Calculated properties

When Bi2MgTe4 (Fd-3m) is calculated with r²SCAN+rVV10, the density is 6.26 g/cm³, the energy above competing phases is 63 meV/atom and the cohesive energy is 2.84 eV/atom.